Computed values

With DFT (r2SCAN), we obtain for MnFePd14 in P4/mmm a ΔE_f of -0.15 eV/atom.